Computed values

* gas-phase ion-pair formation e⁻ + InMe2Ph → InMePh⁺ + CH3⁻ + e⁻: ωB97M-V//ωB97X-D3(BJ) (remark: not checked against measurements) thermochemical threshold energy at 0 K 8.51 eV